Simulation summary

| Compound | Case | Theory | Remark | Enthalpy of mixing from the two-dimensional end members SiS₂ and SiSe₂ of the same structure type [meV/atom] |
|---|---|---|---|---|
| ordered SiSe₁.₅S₀.₅ | isolated sheet | DFT-PBEsol | doubtful: it includes the strain energy of another functional's geometry | 2.308 |